DFT results

| formula | space group | system | lab value | method | remark | ionization energy [eV] |
|---|---|---|---|---|---|---|
| MgZnO2(11-20) | P3m1 | slab thickness = 9.8 Å | - | SCAN | - | 5.91 |
| InGaAlSb3(11-20) | P3m1 | slab thickness = 8.9 Å | - | LDA | - | 4.88 |
| ZnGa2S4 (zinc thiogallate) | - | (101) surface slab, roughly 9 angstroms thick, using the ordered phase's crystallographic axes, outermost sulfur atoms replaced by oxygen | - | HSE06@PBE | - | 7.56 |
| Li4SrP2 | R-3m | (10-10) surface, 6.1 Å film | - | PBEsol | - | 2.99 |
| GeBi2Te4 | R-3m | free-standing 2D crystal, 2-layer | - | vdW-DF-cx | - | 4.93 |
| TiSnS4 | Imma | (110) surface, 5.0 Å film | - | revTPSS | - | 6.04 |
| In2SeS | R3m | sheet, 4 layers | - | LDA | doubtful | 6.09 |
| In2SSe2 | - | free-standing 2D crystal | - | r²SCAN | doubtful | 6.55 |
| Sc2Se2Te | - | neutral Se vacancy (6-fold site) in a sheet, 35-atom cell | - | PBE | doubtful | 5.25 |
| BiSbTe2Se | - | free-standing 2D crystal | - | LDA | doubtful | 5.45 |
| MgO (magnesium oxide) | P42/mnm | (100) face, slab thickness = 8.3 Å | MgO (rock-salt, Fm-3m): ionisation energy = 6.7 eV ((100) face) | r2SCAN+D4 | - | 5.76 |
| HfTiO4 (hafnium titanate) | I-4m2 | (100) face, slab thickness = 3.9 Å | - | HSE03 | - | 8.11 |
| TlGaTe2 | I4/mcm | (100) surface, 4.2 Å film | - | PBEsol | - | 5.16 |
| Al3As2Bi(100) | I-4m2 | slab thickness = 10.4 Å | - | PBE | - | 4.53 |
| Ga2InPAs2 | I-4m2 | (100) surface, 8.1 Å film | - | r2SCAN+D3(BJ) | - | 5.15 |
| BiTeCl | P63mc | sheet, 1 layer | - | r2SCAN+D3(BJ) | doubtful | 7.12 |
| chalcopyrite copper indium telluride(110) | - | slab thickness = 8.9 Å | - | PBEsol | - | 4.78 |
| Ga5AlAs6(010) | Cm | slab thickness = 6.1 Å | - | PBE | - | 5.13 |
| brucite H2MgO2 | P-3m1 | sheet, 1 layer | - | TPSS | - | 4.51 |
| InN (indium nitride) | F-43m | (110) face, slab thickness = 5.4 Å | - | HSEsol | - | 5.91 |
| CuTe2Br(010) | P21/c | slab thickness = 7.2 Å | - | BLYP+D3(BJ) | - | 5.13 |
| Zn2SeTe(11-20) | P3m1 | slab thickness = 6.2 Å | - | PBEsol | - | 5.64 |
| SbBr3 (antimony tribromide) | C2/m | free-standing 2D crystal, number of layers: 1 | - | PBE+D3 | - | 6.67 |
| Sc3AlN4 | R-3m | (11-20) surface, 6.2 Å film | - | PBEsol | - | 3.70 |